Simulation summary

| Compound | Space group | System | Theory | Result |
|---|---|---|---|---|
| tetragonal scheelite BiVO$_{4}$ | - | +2% uniaxial strain along [001], other dimensions held | DFT-r2SCAN | energy relative to the unstrained structure 2.789 meV/atom; uniaxial stress (+ tensile, − compressive) 3.415 GPa |
| ScSeF | C2/m | +0.75% biaxial strain in the (001) plane | MACE-MPA-0+D3(BJ) (machine-learned potential) | energy relative to the unstrained structure 0.824 meV/atom; mean biaxial stress (tension positive) 0.971 GPa |
| MgZrN$_{2}$ | I4$_{1}$/amd | -3% biaxial strain in the (001) plane | DFT-PBEsol | energy relative to the unstrained structure 31.42 meV/atom; mean biaxial stress (tension positive) -15.55 GPa |
| Zn2SnSiO6 | R3 | +1.2% biaxial strain in the (11-20) plane | r²SCAN+rVV10 | energy relative to the unstrained structure 3.328 meV/atom; mean biaxial stress (tension positive) 4.493 GPa |